DFT results

We ran HSE06 hybrid DFT on the L12 VPt3(311) surface (thickness t = 5.8 Å) and found that its near-Fermi-level density of states (DOS, window half-width ≈ 0.2 eV) is 0.452 states/eV per atom, its spin polarisation in the vicinity of the Fermi level is 16.67 % and its maximum atom-resolved spin moment is 1.899 Bohr magnetons.
When the tetragonal Ti3MoNi2(110) surface (space group #123) (thickness t = 4.4 Å) is calculated with HSE06 hybrid DFT (remark: doubtful), the near-Fermi-level density of states (DOS, window half-width ≈ 0.2 eV) is 0.733 states/eV per atom.